compound & symmetry & case & functional & remark & total magnetization of the cell [μB] & maximum local spin moment [μB] \\
\hline
ScAlN2 & Pmc2_1 & neutral point defect Al_i, 32-atom supercell & GGA-PBEsol & doubtful & 0.409 & 0.025 \\